crystal	system	method	remark	result
Br substituting for one Ta atom at a depth of 2.2 Å in Ta(110)	-	rev-vdW-DF2	-	vertical position of Br above the clean surface's outermost atoms -2.70 angstrom; Br offset from the lattice site 0.46 angstrom; distance from the bromine atom to its nearest tantalum neighbor 2.62 angstrom; Bader charge of the bromine atom -0.78 e; maximum relaxation distance of any host atom 0.14 angstrom
Si-terminated ZrSi<sub>2</sub>(021) with one Si atom in the surface plane replaced by Br	axes c < a < b, Br relaxes off the site	rev-vdW-DF2	-	vertical position of Br above the clean surface's outermost atoms 1.05 angstrom; Br offset from the lattice site 1.95 angstrom; distance from the bromine atom to its nearest zirconium neighbor 2.76 angstrom; Bader charge of the bromine atom -0.62 e; maximum relaxation distance of any host atom 0.20 angstrom
Br in place of one N atom 2.1 Å below the TiN(100) surface	-	rev-vdW-DF2	run without spin, though it may be magnetic	vertical position of Br above the clean surface's outermost atoms -1.88 angstrom; Br offset from the lattice site 0.26 angstrom; distance from the bromine atom to its nearest titanium neighbor 2.37 angstrom; Bader charge of the bromine atom -0.72 e; maximum relaxation distance of any host atom 0.70 angstrom
Si-terminated Mo<sub>3</sub>Si(110) with one Si atom in the surface plane replaced by Br	Br moves off-site on relaxation	rev-vdW-DF2	-	vertical position of Br above the clean surface's outermost atoms 1.31 angstrom; Br offset from the lattice site 1.62 angstrom; distance from the bromine atom to its nearest molybdenum neighbor 2.63 angstrom; Bader charge of the bromine atom -0.50 e; maximum relaxation distance of any host atom 0.13 angstrom
bromine incorporated at one Al lattice site 5.4 Å beneath the Al<sub>3</sub>Ti(110) surface (Al-terminated)	-	rev-vdW-DF2	-	vertical position of Br above the clean surface's outermost atoms -5.28 angstrom; Br offset from the lattice site 0.07 angstrom; distance from the bromine atom to its nearest titanium neighbor 2.79 angstrom; distance from the bromine atom to its nearest aluminum neighbor 2.80 angstrom; Bader charge of the bromine atom -0.98 e; maximum relaxation distance of any host atom 0.22 angstrom
Br_Sc defect 2.6 Å beneath the Al/Sc-terminated (111) surface of Al<sub>3</sub>Sc	Br moves off-site on relaxation	rev-vdW-DF2	-	vertical position of Br above the clean surface's outermost atoms -1.49 angstrom; Br offset from the lattice site 1.19 angstrom; distance from the bromine atom to its nearest aluminum neighbor 2.67 angstrom; Bader charge of the bromine atom -0.96 e; maximum relaxation distance of any host atom 0.84 angstrom
Br_Si defect 4.9 Å beneath the Ni/Si-terminated (111) surface of NiSi	unit cell with b < a < c	rev-vdW-DF2	-	vertical position of Br above the clean surface's outermost atoms -4.89 angstrom; Br offset from the lattice site 0.10 angstrom; distance from the bromine atom to its nearest nickel neighbor 2.36 angstrom; distance from the bromine atom to its nearest silicon neighbor 2.87 angstrom; Bader charge of the bromine atom -0.30 e; maximum relaxation distance of any host atom 0.24 angstrom
Br_Ti in C49-TiSi<sub>2</sub>(021) (Si termination, site depth 4.5 Å)	axes a < c < b, Br relaxes off the site	rev-vdW-DF2	the real surface would probably be partly covered by its own adatoms; metastable, as a structure with a displaced host atom lies over 1 eV lower	vertical position of Br above the clean surface's outermost atoms -3.28 angstrom; Br offset from the lattice site 1.38 angstrom; distance from the bromine atom to its nearest silicon neighbor 2.46 angstrom; distance from the bromine atom to its nearest titanium neighbor 2.59 angstrom; Bader charge of the bromine atom -0.65 e; maximum relaxation distance of any host atom 1.18 angstrom
bromine replacing one host atom in the outermost plane of the palladium (111) surface	Br moves off-site on relaxation	rev-vdW-DF2	-	vertical position of Br above the clean surface's outermost atoms 1.13 angstrom; Br offset from the lattice site 1.30 angstrom; distance from the bromine atom to its nearest palladium neighbor 2.50 angstrom; Bader charge of the bromine atom -0.22 e; maximum relaxation distance of any host atom 0.11 angstrom
Br substituting for one Rh atom at a depth of 3.7 Å in Rh(100)	-	rev-vdW-DF2	-	vertical position of Br above the clean surface's outermost atoms -3.51 angstrom; Br offset from the lattice site 0.22 angstrom; distance from the bromine atom to its nearest rhodium neighbor 2.63 angstrom; Bader charge of the bromine atom -0.10 e; maximum relaxation distance of any host atom 0.10 angstrom
Br_Si defect 0.6 Å beneath the Co/Si-terminated (100) surface of CoSi	Br moves off-site on relaxation	rev-vdW-DF2	-	vertical position of Br above the clean surface's outermost atoms 1.28 angstrom; Br offset from the lattice site 2.03 angstrom; distance from the bromine atom to its nearest cobalt neighbor 2.42 angstrom; distance from the bromine atom to its nearest silicon neighbor 2.80 angstrom; Bader charge of the bromine atom -0.41 e; maximum relaxation distance of any host atom 0.13 angstrom
bromine incorporated at one Si lattice site 5.1 Å beneath the PtSi(011) surface (Si-terminated)	unit cell with b < a < c	rev-vdW-DF2	-	vertical position of Br above the clean surface's outermost atoms -5.02 angstrom; Br offset from the lattice site 0.37 angstrom; distance from the bromine atom to its nearest platinum neighbor 2.62 angstrom; distance from the bromine atom to its nearest silicon neighbor 3.17 angstrom; Bader charge of the bromine atom -0.17 e; maximum relaxation distance of any host atom 0.74 angstrom
bromine substituted for one ruthenium atom 4.2 Å beneath the CsCl-type RuSi(110) surface terminated by both ruthenium and silicon	-	rev-vdW-DF2	-	vertical position of Br above the clean surface's outermost atoms -3.91 angstrom; Br offset from the lattice site 0.33 angstrom; distance from the bromine atom to its nearest silicon neighbor 2.63 angstrom; distance from the bromine atom to its nearest ruthenium neighbor 2.65 angstrom; Bader charge of the bromine atom -0.44 e; maximum relaxation distance of any host atom 0.34 angstrom
Br_Nb in NbSi<sub>2</sub>(10-12) (Si-terminated, site depth 3.3 Å)	Br moves off-site on relaxation	rev-vdW-DF2	a host atom moved far off its site; metastable, as a structure with a displaced host atom lies over 1 eV lower	vertical position of Br above the clean surface's outermost atoms -2.50 angstrom; Br offset from the lattice site 1.06 angstrom; distance from the bromine atom to its nearest silicon neighbor 2.59 angstrom; distance from the bromine atom to its nearest niobium neighbor 2.74 angstrom; Bader charge of the bromine atom -0.57 e; maximum relaxation distance of any host atom 1.44 angstrom
Br substituting for one W atom at a depth of 4.6 Å in W(100)	-	rev-vdW-DF2	run without spin, though it may be magnetic	vertical position of Br above the clean surface's outermost atoms -4.41 angstrom; Br offset from the lattice site 0.24 angstrom; distance from the bromine atom to its nearest tungsten neighbor 2.58 angstrom; Bader charge of the bromine atom -0.56 e; maximum relaxation distance of any host atom 0.10 angstrom